Simulation summary

At the DFT-r2SCAN level, IrCo2Al3 (Cmmm, No. 65) shows an E_form of -0.70 eV per atom.

According to MACE-MPA-0 (machine-learned potential), Al4Se3S2 (C2/m, No. 12) (remark: without LO-TO splitting) has a highest-frequency Γ mode without LO–TO splitting of 329 cm⁻¹.

According to DFT-PBEsol, HfZr2TiO8 (P-42m) has a static k value of 31.3.

According to DFT (LDA), SnGe3O4 (P1) (+0.75% biaxial strain in the (001) plane) has a volume of 15.5 Å³/atom.

According to MGGAC, HfSn2GeO8 (Cmm2) has a me* of 0.31 m_e.

At the r2SCAN+D3(BJ) level, Sb6S2Se2Te5 (C2/m, No. 12) shows a volume of 30.1 Å³/atom.

According to DFT-r2SCAN, K2AuBr2Cl2 (Cmmm) has a DOS within ~0.2 eV of EF of 0.464 states/eV per atom.

At the DFT-r2SCAN level, CuGaCl4 (I-4, No. 82) ((001)-plane biaxial strain: -1%) shows a static k value of 4.8.